SrRh2Ga2 (Fddd) by DFT (LDA) (remark: doubtful: it includes the strain energy of another functional's geometry) -> E_f -0.69 eV atom⁻¹
ScB2C (Pmma, No. 51) by mBEEF (remark: doubtful: it includes the strain energy of another functional's geometry) -> E_f -0.47 eV atom⁻¹